gas-phase DI channel e⁻ + ReO2(NH2) → 2e⁻ + ReO(NH2)⁺ + O
functional: B2GP-PLYP-D3(BJ)//ωB97X-D3(BJ)
remark: not checked against measurements
thermochemical threshold energy at 0 K: 15.34 eV

gas-phase dissociative electron attachment e⁻ + IrMeCl2 → IrCl2⁻ + CH3
functional: CCSD(T)//ωB97X-D3(BJ)
remark: not checked against measurements
thermochemical threshold energy at 0 K: -0.71 eV